Calculated properties

revTPSS predicts that a neutral vacant Se site (Va_Se) in tetragonal Bi2O2Se (I4/mmm, No. 139) (25-site supercell, all Δμ = 0 relative to the elemental phases) (remark: doubtful: it includes the strain energy of another functional's geometry) has an E_form of 2.94 eV. GGA-PBE predicts that a neutral Cu interstitial in Sc2TaNbO8 (P2) (24-atom cell, from the pure elements) has an E_form of 4.04 eV.